First-principles data

With rev-vdW-DF2, we obtain for ScHCp2 adsorbed on Al/Sc-terminated Al3Sc(111) a closest Sc(ads)–Al(surf) contact of 2.81 Å, a closest C(ads)–Sc(surf) contact of 2.52 Å, a closest H(ads)–Al(surf) contact of 1.86 Å, a closest H(ads)–Sc(surf) contact of 2.14 Å, a maximum Sc-C bond length within the adsorbate of 2.73 Å and a d(C–C) in the adsorbate of 1.42 Å.